Calculated properties

r²SCAN+D4 run on LiSr2AgO4 (space group P4/mmm, no. 123) finished: lowest Γ-point phonon frequency excluding acoustic modes (imaginary reported as negative) = 104.9 1/cm
HSE06 run on Y3Ru2Ni (space group P4/mmm, no. 123), +2% biaxial strain in the (110) plane finished: lowest Γ-point phonon frequency excluding acoustic modes (imaginary reported as negative) = 59.63 1/cm
r2SCAN run on Ge4S7O (space group P1, no. 1) finished: lowest Γ-point phonon frequency excluding acoustic modes (imaginary reported as negative) = 48.46 1/cm
MACE-MPA-0 (machine-learned potential) run on Sr2AuN (space group R-3m, no. 166) finished: lowest Γ-point phonon frequency excluding acoustic modes (imaginary reported as negative) = 64.21 1/cm